Computed values

When AgCu3SiS4 (P-43m) is calculated with DFT-PBE, the net spin moment is 0.00 μB/atom. We ran DFT-r2SCAN on Ti2GeC MAX phase (P63/mmc) and found that its net spin moment is 0.00 μB/atom. When CeIr4Al4 (P4/nmm) is calculated with DFT-r2SCAN (remark: the magnetic order is undecided), the net spin moment is 0.09 μB/atom. We ran DFT-r2SCAN on Be3As2 (P42/nmc) and found that its net spin moment is 0.00 μB/atom. When BaHfS3 (Pm-3m) is calculated with r2SCAN+rVV10, the net spin moment is 0.00 μB/atom. When SCl8 (P1) is calculated with HSE06+D3, the net spin moment is 0.00 μB/atom. When Li3PS4 (Cmc21) is calculated with r2SCAN+rVV10, the net spin moment is 0.00 μB/atom. We ran DFT-r2SCAN on BaGe2S4 (C2) and found that its net spin moment is 0.00 μB/atom.